DFT results

Q: What does DFT-PBE give for rhenium substituting for tantalum in Li₂NbO₆Ta (space group #146) (1 in 4)?
A: The total spin moment per cell is 2 μB and the largest local spin magnetic moment μ_spin is 1.254 μB.

Q: What does HSE06@PBE give for Cs₂H₆Pt(110) surface (space group #225) (12.5 Å film)?
A: The ionisation energy is 5.91 eV.

Q: What does SCAN give for H₄Li₂Pd(101) surface (space group #139) (11.0 Å film)?
A: The ionisation energy is 5.72 eV.

Q: What does optB86b-vdW give for Pb₅S₄Te(11-20) surface (space group #166) (4.3 Å film)?
A: The calculated band gap is 1.58 eV.

Q: What does DFT-PBE give for the (0001) surface of α-quartz BeF2 (space group P3121) (12.2 Å film)?
A: The calculated direct gap Eg,dir is 6.817 eV.

Q: What does RPBE give for the (110) surface of AlSb (aluminium antimonide) (17.6 Å film)?
A: The surface energy per unit area is 0.47 J/m^2.

Task: estimate the PET-OMat-S (machine-learned potential) result for TaN (space group P63/mmc).
Answer: heat of formation -0.96 eV atom⁻¹
Experimentally, TaN (phase not stated) has a formation enthalpy of -242.62 kJ/mol (298 K).

Q: What does PBE0 give for S₈Si₂SnTi (space group #111) (remark: doubtful: it includes the strain energy of another functional's geometry)?
A: The ΔE_mix vs. P-4m2 SnSiS₄ and P-4m2 TiSiS₄ is 3.925 meV/atom.

Task: estimate the DFT-PBE result for the neutral nitrogen vacancy (next to 4 Hf and 2 Zr) in Hf₃N₄Zr (space group #139) (32-atom cell).
Answer: DOS within ~0.4 eV of EF 0.321 states/eV per atom

Q: What does rev-vdW-DF2 give for a sheet of Ge2Sb4Se3Te5 (space group Cm) (1 layer)?
A: The heat of formation is -0.10 eV atom⁻¹.

Q: What does DFT-PBE give for BaHfTe₃(100) surface (space group #62) (8.0 Å film)?
A: The electron affinity is 4.44 eV.

Task: estimate the PET-OMat-S (machine-learned potential) result for PtSSe (space group #164) (remark: doubtful: it includes the strain energy of another functional's geometry).
Answer: heat of formation -0.34 eV atom⁻¹

Q: What does PBE+D3(BJ) give for a freestanding sheet of S₄TaW (space group #8) (1 layer)?
A: The cleavage energy is 0.59 J/m^2.

Q: What does DFT (LDA) give for a sheet of PbCdTe2 (space group R3m) (1 layer) (remark: doubtful)?
A: The ionisation energy is 5.35 eV.

Task: estimate the DFT-PBEsol result for AgKTe(100) surface (space group #129) (9.4 Å film).
Answer: ionisation energy 3.54 eV

Q: What does DFT-PBEsol give for GeIrPtSi(010) surface (space group #26) (18.2 Å film)?
A: The DOS within ~0.2 eV of EF is 0.187 states/eV per atom.

Q: What does DFT-PBEsol give for IrNbSi(001) surface (space group #62) (10.9 Å film)?
A: The DOS within ~0.2 eV of EF is 0.704 states/eV per atom.

Q: What does DFT (LDA) give for a freestanding sheet of HfSe₂TaTe₂ (space group #6) (1 layer) (remark: doubtful: it includes the strain energy of another functional's geometry)?
A: The heat of formation is -0.73 eV atom⁻¹.

Task: estimate the PBE+D3(BJ) result for a freestanding sheet of Hf₃SSe₃Te₂ (space group #8) (1 layer).
Answer: average nearest-neighbor distance 2.662 angstrom, out-of-plane distance between the outermost atoms 3.803 angstrom, lattice parameter along the a axis 3.720 angstrom and cell parameter along the b axis 19.61 angstrom

Task: estimate the PBE+D3(BJ) result for Pb substituting for Ga (site 1 of 2) in Ga2AlN3 (space group P63mc) (1 in 12) (remark: doubtful: it includes the strain energy of another functional's geometry).
Answer: substitution energy E_sub 4.43 eV

Task: estimate the RPBE result for a neutral P-on-As antisite in CaFe2PAs (space group I4mm) (25-atom cell).
Answer: DOS within ~0.4 eV of EF 0.531 states/eV per atom

Task: estimate the DFT-PBE result for a neutral strontium-on-tantalum antisite defect in double perovskite strontium aluminum tantalate (40-atom cell).
Answer: mean outward NN displacement Δr around the defect 0.217 angstrom and largest displacement magnitude among host-lattice atoms 0.497 angstrom

Task: estimate the SCC-DFTB (tight binding) result for hcp elemental silver(0001) surface (space group #194) (7.3 Å film).
Answer: DOS within ~0.2 eV of EF 0.380 states/eV per atom

Task: estimate the DFT-PBEsol result for nitrogen substituting for oxygen in HfOSi (space group #129) (1 in 8).
Answer: lattice parameter along the a axis 3.258 angstrom, lattice parameter c 7.190 angstrom, mean dopant–neighbour distance over the 5 closest atoms 2.280 angstrom and volumetric strain based on volume per atom -0.132 %